Computed values

ordered Sc0.5Ga0.25Al0.25N (space group P4/mmm), (110) surface plane, film thickness 6.5 Å | SCAN | electron affinity χ 3.3 eV
Mg3ZnSe4 (space group P-43m) | DFT-PBEsol | formation energy from the elements -1.1 eV/atom